Simulation summary

r2SCAN+rVV10 run on amorphous SiO2 surface model (OH coverage = 4.1 nm⁻²), band of the skeletal bend at Si bonded to C, two N and O (mixed with the skeletal bend at N bonded to two C and Si; 2 modes per cell) at the reacting site after the step O-H* + SiMe2(NMe2)2 → O-SiMe(NMe2)2* + CH4, cell area 1.5 nm² (remark: one small patch, and a learned potential made the glass; the product may have lower forms) finished: fraction of the band's vibrational character from the assigned motion = 38 %